Computed values

According to r2SCAN, fcc Cu(310) with a flat, clean surface (primitive surface cell) (remark: not checked against measurements) has a fraction of electrons reflected into another band of 0.00. At the r2SCAN level, Si-terminated C54 TiSi2(010) with a flat, clean surface (cut with its top layer 0.72 Å above the next (Ti) layer, primitive surface cell, with a the shortest axis and c the longest) (remark: not checked against measurements; the bare face reconstructs in a wider cell) shows a fraction of electrons reflected into another band of 0.18. At the r2SCAN level, clean Al-terminated Ru2Al3(101) surface (Os2Al3-type structure) (cut with its top layer 0.58 Å above the next (Al) layer, termination variant 1, primitive surface cell) (remark: not checked against measurements) shows a fraction of electrons reflected into another band of 0.43.